Computed values

With DD-r2SCANH with spin-orbit coupling, we obtain for In6MoO12 (#148) a DD-r²SCANH direct–fundamental gap difference Eg,dir − Eg of 0.07 eV.